First-principles data

In3Ga2As4Sb [R3m], at 4.5 GPa | HSE | calculated energy gap 0.00 eV